Calculations on CF4 adsorbed on bare monoclinic ZrO2(-111) (coverage 0.75 per nm², intact) with ωB97M-V//r2SCAN+rVV10 (remark: not checked against measurements) yield a binding energy to the surface (negative if bound) of -0.41 eV.